Simulation summary

Cl substituting for Al at the Σ3 (111)[1-10] symmetric tilt grain boundary in IrAl with the CsCl structure (one solute atom per 0.62 nm²) was studied in RPBE (remark: not checked against measurements; the fracture surfaces are metastable), where its Rice-Wang change in the work of separation per solute atom (negative if embrittling) (solute left where the cleavage finds it) equals -3.03 eV.
Within r2SCAN, Tl<sub>Si</sub> in c-Si (remark: may be far off, from a poor partition) is found to have a Bader charge of the Tl atom (defect charge 0) of -0.29 e and a Bader charge of the Tl atom (defect charge -1) of -0.38 e.
Within rev-vdW-DF2, the reaction CHNH* → CNH* + H* on Al/Co-terminated CoAl(110) (remark: this method missed its lab check) is found to have an activation barrier from the adsorbed reactant of 0.99 eV.
the gas-phase oxidative insertion of Rh(Me-amd)(CO)<sub>2</sub> into NH<sub>3</sub> to form RhH(Me-amd)(NH<sub>2</sub>)(CO)<sub>2</sub> (Me-amd: N,N'-dimethylacetamidinate) was studied in PBE0-D3(BJ)//ωB97X-D3(BJ) (remark: the same calculation in ωB97M-V missed its lab check on transition metals' reaction enthalpies; a species has a lower, rearranged form), where its reaction enthalpy at 298 K equals 111.1 kJ/mol.
The reaction Se-Se + HF → Se-F + H-Se of one molecule with one Se-Se bond in a-GeSe<sub>2</sub> (at one 2.36 Å bond picked as typical, with the attacked Se bonded to 1 Se and 1 Ge, and the leaving Se to 1 Ge and 1 Se at an angle of 98° to the bond) was studied in r2SCAN on r2SCAN+rVV10 geometries (remark: barely checked against measurements; a learned potential made the glass; probably about 0.2 eV too low, to judge by coupled cluster on molecules; the attacked bond doesn't fully break; a higher saddle may lie on the way), where its transition-state energy (relative to the free gas and the empty glass) equals 2.05 eV and its activation barrier (from the molecule's lowest state beside the bond) equals 2.31 eV.
the reaction NHNH* → 2 NH* on Ni(111) was studied in r2SCAN+rVV10//rev-vdW-DF2 (remark: not checked against measurements), where its reaction energy (each species adsorbed separately) equals -1.72 eV.
A Zn atom (with a share of the trapped electrons; neighbours O at 2.01, 2.03 and 2.04 Å; nearest metal Zn at 2.71 Å; 4.76 Å from the defect) at interstitial H (charge -1; as a hydroxyl; nearest metals In at 2.6 Å, In at 2.7 Å, In at 2.7 Å, Zn at 2.9 Å and Zn at 3.1 Å) in amorphous oxide of In and Zn in the atomic ratio 1:1 was studied in r2SCAN (remark: such values missed their lab check; a learned potential made the glass; metals trap two of the electrons, and in HSE06 such forms are almost never as stable as charge +1; includes a lasting rearrangement of the glass), where its quadrupole coupling C_Q of ⁶⁷Zn equals -8.4 MHz and its field-gradient asymmetry η equals 0.67.
A nearest-neighbor Si<sub>Al</sub>–N<sub>i</sub> pair in wurtzite AlN (P6<sub>3</sub>mc, #186) (in its lowest form at each charge) was studied in HSE06 (remark: the pair may not be bound; not checked against measurements), where its transition level above the valence band top at a hydrostatic volume change of -1.5% (+2/+1) equals 1.233 eV, its transition level above the valence band top at a hydrostatic volume change of +1.5% (+2/+1) equals 1.306 eV, its transition level above the valence band top at -2% biaxial strain in the (001) plane (+2/+1) equals 1.369 eV, its transition level above the valence band top at +2% biaxial strain in the (001) plane (+2/+1) equals 1.092 eV, its transition level above the valence band top at -1% strain under uniaxial stress along [100] in the most favourable orientation (+2/+1) equals 1.274 eV and its transition level above the valence band top at +1% strain under uniaxial stress along [100] in the most favourable orientation (+2/+1) equals 1.221 eV.
Within rev-vdW-DF2, Ru(acac)2(CO)2 adsorbed on Ru(0001) precovered with 5.7 NH per nm² (1.59 nm² cell, acac: acetylacetonate) is found to have a net Bader charge on the adsorbate of -1.16 e, a work function change on adsorption of -0.43 eV and a highest harmonic wavenumber of the adsorbate of 3110 cm-1.
a free-standing α-PbO<sub>2</sub>-type (Pbcn) TiO<sub>2</sub>(110) slab with 5 cation layers (indexed on a 4.5 × 5.5 × 4.9 Å cell, bare) was studied in r2SCAN+rVV10 (remark: not checked against measurements), where its surface stress along the cell's 4.88 Å edge (positive if tensile) equals -4.86 N/m, its surface stress perpendicular to the cell's 4.88 Å edge (positive if tensile) equals -2.29 N/m and its magnitude of the shear surface stress along the cell's 4.88 Å edge equals 0.00 N/m.
Al–Si co-doped polar o-phase HfO<sub>2</sub> (Pca2_1) with Al on 12.5% and Si on 6.25% of cation sites, compensated by vacancies on 3.12% of O sites (stress-free, one quasi-random Hf26Al4Si2O62 cell, single domain, axis 1 the long one and 3 along the polarization as counted from fluorite) was studied in PBEsol (remark: not checked against measurements), where its elastic constant C44 equals 66 GPa, its elastic constant C55 equals 46 GPa and its elastic constant C66 equals 82 GPa.
a ferroelectric Pca2_1 ZrO<sub>2</sub>(001) film sandwiched between Hf-terminated HfN(111) electrodes under short-circuit conditions (8 cation planes thick, rock-salt HfN strained to fit the film, abrupt single-domain model, polarization counted from cubic fluorite, planes counted from the interface that the polarization points away from) was studied in r2SCAN+rVV10 (remark: not checked against measurements), where its out-of-plane polar cation-anion offset in cation plane 2 equals 0.20 Å, its out-of-plane polar cation-anion offset in cation plane 3 equals 0.23 Å, its out-of-plane polar cation-anion offset in cation plane 4 equals 0.24 Å, its out-of-plane polar cation-anion offset in cation plane 5 equals 0.24 Å, its out-of-plane polar cation-anion offset in cation plane 6 equals 0.23 Å and its out-of-plane polar cation-anion offset in cation plane 7 equals 0.21 Å.
An O atom (bonded to 1 In, 2 Ga and 1 Zn; 3.38 Å from the defect) at an O vacancy holding one H (charge -1; as H on metal; the missing O was bonded to 1 In and 2 Ga; nearest metals Ga at 1.9 Å, In at 2.5 Å, Ga at 2.7 Å, In at 3.0 Å and In at 3.6 Å) in non-crystalline In–Ga–Zn oxide with [In]:[Ga]:[Zn] = 1:2:1 was studied in r2SCAN (remark: not checked against measurements; a learned potential made the glass; metals trap two of the electrons, and in HSE06 such forms are almost never as stable as charge +1; includes a lasting rearrangement of the glass; without the cell's charged background, about 0.2 eV higher per unit of positive charge; with the core hole its sign may differ), where its initial-state O 1s binding-energy shift (relative to its element's mean in the defect-free film) equals -0.31 eV and its initial-state O 1s binding-energy shift (relative to the same atom without the defect) equals -0.26 eV.
Within ωB97X-D3(BJ), gaseous HfCp2Cl (name: chlorobis(cyclopentadienyl)hafnium) is found to have a Hirshfeld charge on the Hf atom of 0.39 e, a Hirshfeld charge on each cyclopentadienyl ligand of -0.05 e, a Hirshfeld charge on the Cl atom of -0.29 e, a Hirshfeld spin population on the Hf atom of 0.73, a Hirshfeld spin population on each cyclopentadienyl ligand of 0.13 and a Hirshfeld spin population on the Cl atom of 0.01.
The reaction [C6H5N]H* + GaCl3 → [C6H5N]GaCl2* + HCl at a full inhibitor layer of aniline (bound by aniline → C6H6N* + ½ H2; 2.6 per nm²) on bare molybdenum(110) (1.54 nm² cell, gas at 10 Pa) was studied in transition-state theory on rev-vdW-DF2//r2SCAN+rVV10 (remark: not checked against measurements; from a constrained structure, not a true saddle; the true top may be higher; with estimated vibrations), where its Arrhenius activation energy of the reaction from the adsorbed state (250 °C) equals 1.98 eV, its log10 of the rate constant of the reaction from the adsorbed state in s⁻¹ (250 °C) equals -5.9 and its log10 of the reaction probability per collision (250 °C) equals -11.3.
An In atom (bonded to 5 O; 3.77 Å from the defect) at an O vacancy holding one H (charge +1; as H on metal; the missing O was bonded to 1 In and 3 Ga; nearest metals Ga at 2.0 Å, In at 2.3 Å, Ga at 2.4 Å, Ga at 2.9 Å and In at 3.6 Å) in amorphous In-Ga oxide (In:Ga = 1:5) was studied in r2SCAN (remark: not checked against measurements; a learned potential made the glass; without the cell's charged background, about 0.2 eV higher per unit of positive charge; with the core hole its sign may differ), where its initial-state In 1s binding-energy shift (relative to its element's mean in the defect-free film) equals -0.33 eV and its initial-state In 1s binding-energy shift (relative to the same atom without the defect) equals -0.06 eV.